Calculated properties

- O loss from adsorbed HCOOH to give CHOH* and O* on Rh(111) after preadsorption of 1.9 C5H5 per nm², 1.57 nm² cell: harmonic transition-state theory on r2SCAN+rVV10//rev-vdW-DF2 (remark: the same calculation in rev-vdW-DF2 missed its lab check on clean surfaces' barriers; an adsorbed state may be short-lived; the slab's lower magnetic state isn't used) log10 of the forward rate constant in s⁻¹ (200 °C) 2.6, log10 of the forward rate constant in s⁻¹ (300 °C) 4.3, log10 of the forward rate constant in s⁻¹ (400 °C) 5.4
- an adatom of Ti on free-standing monolayer WSe2 (2H) under 4% biaxial tension: rev-vdW-DF2 (remark: depends on the cell's size; the same atoms are lower as another defect; such values missed their lab check) transition level above valence band (0/-1) 0.90 eV, transition level below conduction band (0/-1) 0.20 eV, transition level relative to the vacuum level (0/-1) -4.53 eV
- titanium tantalum nitride (TiTaN2) (space group I41/amd, No. 141), vanadium interstitial, an ordered alloy: DFT (r2SCAN) (remark: not checked against measurements) solution energy (against bulk V) 5.98 eV
- zirconium nitride (ZrN) (space group Fm-3m, No. 225), suspended (110)-oriented film, 1.13 nm in thickness,, 7 atomic layers: RPBE on rescaled r2SCAN geometries density of states at the Fermi level 0.451 states/(eV atom)
- MgZnO2(Pmc21):In_Zn 12.5%, 2.6×10²¹ cm⁻³, ordered alloy, periodic array of neutral dopants, at the undoped r2SCAN lattice, no spin-orbit coupling: HSE06 on r2SCAN geometries (remark: this method missed its lab check) rise of the absorption edge (undoped host with as many electrons in rigid bands) 1.617 eV, optical effective mass (undoped host with as many electrons in rigid bands) 0.575 m_e, unscreened plasma energy (undoped host with as many electrons in rigid bands) 2.52 eV
- Mn substituting for Ni at the coincidence interface of NiAl(110) with Ta-terminated WC-type TaN(0001), one solute atom per 1.51 nm², matched at 13:20 surface cells, rotated by 16.1°, TaN strained by 1.5% and -0.6%: RPBE (remark: not checked against measurements; an idealized interface, with no sites tried inside the TaN) segregation energy from a substitutional site in bulk NiAl (negative if bound) (most stable site) -0.53 eV
- clean (0001) surface of ruthenium, band of the Si-H stretch of SiH bonded to three Ru (one mode per cell) at the reacting site after the step SiH3* → SiH2* + H* (earlier: SiH4 dissociates at its bond to H), 1.0 nm² cell: r2SCAN+rVV10 (remark: other bonds also changed, which the equation doesn't show; the product may have lower forms) mean length of the stretching bonds 1.491 Å, Cartesian force constant between the bond's two atoms (along the bond) 16.4 eV/Å²
- wurtzite AlN, pair made of Hf at the Al position and a H interstitial, charge -1, spin 1/2, about C1 symmetry, nucleus: N with 4 Al at 1.86 to 1.91 Å, 3.62 Å from the atom with the most spin: hybrid DFT (HSE06) principal ¹⁴N hyperfine value (smallest in size) 24.4 MHz, principal ¹⁴N hyperfine value (middle in size) 24.5 MHz, principal ¹⁴N hyperfine value (largest in size) 29.8 MHz, core-polarization part of the isotropic ¹⁴N hyperfine coupling -1.19 MHz
- transformation of SiH2F(SiH3) plus HOCl into HCl plus SiH2F(OSiH3) under aqueous conditions, undissociated molecules at 1 mol/L in pure water, no explicit solvent: r2SCAN-D4/SMD//B3LYP-D4 (remark: checked against only a few measurements) Gibbs energy of reaction at 25 °C -442.5 kJ/mol
- α-cristobalite SiO2(101) with 4.9 single silanols per nm², C atom (in C10H10Y; bonded to H, 2 C and Y; one of 10 alike) of the adsorbed product of the step O-H* + YCp3 → O-Y(C5H5)2* + CpH, coverage 0.61 per nm²: HSE06 ΔSCF on r2SCAN+rVV10 geometries (remark: not checked against measurements; the product may have lower forms) core-level C 1s binding-energy shift (relative to C bonded to H, 2 C and Y in gaseous YCp3) -0.31 eV
- tungsten silicide (WSi2) (space group I4/mmm, No. 139), Nb at the W position: DFT (r2SCAN) Bader charge of Nb 0.76 e, magnetic moment of Nb 0 μB, relaxation volume 3.0 Å³, shortest Nb-Si distance 2.62 Å, shortest Nb-W distance 3.23 Å
- amorphous oxide with a metal composition of In:Ga:Zn = 2:1:2, In atom (neighbours O at 2.02, 2.13, 2.14, 2.16 and 2.42 Å; nearest metal Zn at 3.17 Å), defect-free, quenched sample 7: r2SCAN ΔSCF (remark: not checked against measurements; a learned potential made the glass) core-level In 3d binding-energy shift (relative to its element's mean in the defect-free film) 0.17 eV
- hydroxyl-covered monoclinic HfO2(-111) with OH densities of 2.3 nm⁻² (terminal) and 2.3 nm⁻² (bridging), surface O atom (bonded to H and Hf, and to Ta of the adsorbate; donating an H bond to O; 0.3 Å above the adsorbate-free surface's top heavy atom) beside intact adsorbed TaF5, coverage 0.76 per nm²: r2SCAN on r2SCAN+rVV10 geometries (remark: partly dissociated, with a bond stretched by over 18%; a bond of the surface opens) Bader charge of O (ground state) -1.28 e, Bader charge of O (with the core hole, counting its charge) -0.81 e
- reactant complex of the gas-phase oxidative addition NbHCp2 + HCl → NbH2Cp2Cl, triplet: PBE0-D3(BJ)//ωB97X-D3(BJ) (remark: not checked against measurements) enthalpy at 298 K relative to the separated reactants -37.9 kJ/mol
- α-Al2O3 (space group R-3c), Hf on Al's site, charge -1, no free-carrier scattering, 1e20 defects/cm³: r2SCAN + T-matrix and Boltzmann transport (remark: this method missed its lab check on dopants that give free carriers; the defect's scattering is probably a little low) mean phonon-defect scattering rate from the force-constant change alone (2 THz) 1.6 ns⁻¹, mean phonon-defect scattering rate from the force-constant change alone (3 THz) 9.4 ns⁻¹, mean phonon-defect scattering rate from the force-constant change alone (4 THz) 39 ns⁻¹, mean phonon-defect scattering rate from the force-constant change alone (6 THz) 250 ns⁻¹, mean phonon-defect scattering rate from the force-constant change alone (8 THz) 170 ns⁻¹, mean phonon-defect scattering rate from the force-constant change alone (12 THz) 190 ns⁻¹
- wet-etch step in which HF in water breaks the Hf-O bond of the HfO2 cluster model Hf(OH)3-OHf(OH)3, 2 further explicit waters, etchant at 1 mol/L, a path on which the metal first binds the new group: r2SCAN-D4/SMD//B3LYP-D4 (remark: this method missed its lab check; includes the metal's uptake of water; the metal may hold too few waters; forms with a further bridge, which can be much lower, were left out) Gibbs energy of the reactant complex relative to the separated reactants (25 °C) -59.9 kJ/mol, Gibbs energy of the first transition state relative to the separated reactants (Hf-F forms and H transfer, 25 °C) -39.3 kJ/mol, Gibbs energy of the intermediate relative to the separated reactants (with the bond whole and a new group other than water on the metal, 25 °C) -119.6 kJ/mol, Gibbs energy of the second transition state relative to the separated reactants (Hf-O breaks, 25 °C) -72.6 kJ/mol, Gibbs energy of the product complex relative to the separated reactants (25 °C) -75.3 kJ/mol
- amorphous Ga-Zn oxide (Ga:Zn = 1:1), O atom (bonded to 2 Ga and 1 Zn; 3.70 Å from the defect) at an O vacancy holding one H (charge -1; as H on metal; the missing O was bonded to 2 Ga and 1 Zn; nearest metals Ga at 1.7 Å, Ga at 2.0 Å, Zn at 2.2 Å, Ga at 3.6 Å and Ga at 3.6 Å): HSE06 on r2SCAN geometries (remark: such values missed their lab check; a learned potential made the glass; metals trap two of the electrons) quadrupole coupling C_Q of ¹⁷O 5.91 MHz
- NiAl (space group Pm-3m), He trapped at a vacancy of Al: DFT (r2SCAN) (remark: not checked against measurements; the lone vacancy reconstructs, with one Ni atom moved from its own site to a site of Al) log10 of the vacancies per host atom needed to trap half of the He (100 °C) -40.4, log10 of the vacancies per host atom needed to trap half of the He (400 °C) -22.1, log10 of the vacancies per host atom needed to trap half of the He (800 °C) -13.6
- Sn substituting for Al at the coincidence interface of Al-terminated θ-CuAl2(001) with two sheets of graphene, one solute atom per 1.08 nm², matched at 3:20 surface cells, rotated by 15°, graphene strained by 3.5% and -0.4%: RPBE+D4 (remark: the same calculation in r2SCAN missed its lab check; an idealized interface, with no sites tried inside the graphene; its dispersion energy is unsure; its electronic state is unsure) Rice-Wang change in the work of separation per solute atom (negative if embrittling) (solute on the CuAl2 fracture surface) -0.03 eV
- amorphous oxide with a metal composition of In:Ga:Zn = 1:4:1, Zn atom (bonded to 4 O; 2.21 Å from the defect) at an O vacancy holding one H (charge +1; as H on metal; the missing O was bonded to 1 In, 1 Ga and 1 Zn; nearest metals Ga at 1.9 Å, In at 2.1 Å, Zn at 2.2 Å, Ga at 3.5 Å and Zn at 3.6 Å): LAK on r2SCAN geometries (remark: such values missed their lab check; a learned potential made the glass) quadrupole coupling C_Q of ⁶⁷Zn 27.8 MHz
- 4H-SiC, pair made of Mg at the Si position and a native C interstitial, on the quasi-cubic site of Si, net spin 1 μB at charge -1 and 0 μB at charge -2: hybrid DFT (HSE06) (remark: such values missed their lab check) emission width at 0 K (hole capture at charge -2) 0.46 eV
- the gas-phase dissociation PH(NEtMe)2⁺ → P(NEtMe)2⁺ + H: ωB97M-V//ωB97X-D3(BJ) (remark: not checked against measurements) dissociation energy at 0 K 1.28 eV
- β-Si3N4(0001) slab terminated by 6.0 OH and 6.0 NH per square nanometer of surface, O atom (bonded to C and Al; accepting 2 H bonds from O) of intact adsorbed AlMe2(OiPr), coverage 0.67 per nm²: PBEsol ΔSCF on r2SCAN+rVV10 geometries (remark: its lab check passed, but had no case like this; the surface is metastable, as it has a lower form) core-level O 1s binding energy (from the vacuum level of the adsorbate-free surface, calibrated to one measured line) 536.84 eV
- amorphous Ga-Zn-O with Ga:Zn = 2:1, O atom (bonded to 3 Ga; 3.11 Å from the defect) at interstitial H (charge -1; as a hydroxyl; nearest metals Zn at 2.3 Å, Ga at 2.4 Å, Ga at 2.5 Å, Zn at 2.6 Å and Ga at 3.3 Å): HSE06 on r2SCAN geometries (remark: such values missed their lab check; a learned potential made the glass; it may ionize in a larger cell; metals trap two of the electrons) quadrupole coupling C_Q of ¹⁷O 5.67 MHz
- titanium silicide (TiSi) (space group Pnma, No. 62), Co_i migration, axes b < c < a: RPBE on r2SCAN geometries (remark: not checked against measurements) migration barrier (along [010]) 1.77 eV, migration barrier (in all three dimensions) 1.97 eV, solution energy at the highest saddle (against bulk Co) 3.25 eV
- heavily sulfur-doped InN (P63mc, 6.25% of the nitrogen replaced, 2.0×10²¹ dopant atoms/cm³), periodic array of neutral dopants, at the undoped r2SCAN lattice, no spin-orbit coupling: DFT (r2SCAN) (remark: not checked against measurements) Fermi level above the conduction band edge (undoped host with as many electrons in jellium) 2.067 eV
- fifth transition state in the aqueous cleavage of the Si-N bond of SiF3-NHSi(CH3)3 (a cluster model of SiCN) by water (helped by H3PO4), 3 further explicit waters, etchant at 1 mol/L, associative path; at this point: Si-N breaks: B3LYP-D4/C-PCM Si-N distance (bond to the leaving group) 2.988 Å, magnitude of the imaginary frequency 86 cm-1
- Ta4N5 (space group I4/m), C trapped at a vacancy of Ta, C next to 1 N, host N displaced off the lattice sites: RPBE on rescaled r2SCAN geometries (remark: not checked against measurements; a site further from the vacancy may bind it more) binding energy of interstitial C to the vacancy (positive if they attract, without zero-point energy) 0.28 eV, binding energy of interstitial C to the vacancy (positive if they attract, with zero-point energy from r2SCAN) 0.27 eV
- amorphous Ga-Zn-O with Ga:Zn = 5:1, Zn atom (bonded to 4 O at 1.94 to 2.00 Å), defect-free, quenched sample 7: DFT (r2SCAN) (remark: such values missed their lab check; a learned potential made the glass) quadrupole coupling C_Q of ⁶⁷Zn 15.6 MHz, field-gradient asymmetry η 0.58
- carbon-depositing step COH* → OH* + C* on mixed silicon/titanium-terminated Ti5Si3(0001): harmonic transition-state theory on r2SCAN+rVV10//rev-vdW-DF2 (remark: the same calculation in rev-vdW-DF2 missed its lab check on barriers; run without spin, with rev-vdW-DF2's change with spin added; the program warned about an electronic state; an adsorbed atom has sunk below the surface) log10 of the backward rate constant in s⁻¹ (300 °C, per site at unit coverages) -33.4
- (01-12) surface of InF3, reaction In* + 3 F* + Hdmae(g) → In vacancy + InF2(dmae)(g) + HF(g) (dmae = 2-dimethylaminoethoxide) at a top In atom (originally bonded to 6 F), 1.17 nm² cell: HSE06-D3(BJ)//r2SCAN+rVV10 (remark: r2SCAN+rVV10 missed its lab check on which materials etch) overall reaction energy per atom removed 4.01 eV
- Al7BN8 (space group Cm, No. 8), Fe at the Al position, an ordered alloy, on the 4b site with 4 N neighbours at a mean 1.90 Å: r2SCAN with HSE06 band edges (remark: this method missed its lab check on levels) zero phonon line (hole capture at charge -1) 3.26 eV, relaxation energy (hole capture at charge -1) 0.62 eV, mean phonon energy (hole capture at charge -1) 85 meV, lower bound on the Huang Rhys factor (hole capture at charge -1) 7.3, classical barrier to nonradiative capture (hole capture at charge -1) 2.80 eV, emission width at 300 K (hole capture at charge -1) 0.56 eV